Computed values

tetragonal Cd2AsI (I-42d)
functional: PBEsol+D3
remark: doubtful
hole mass (harmonic mean over directions): 0.199 m_e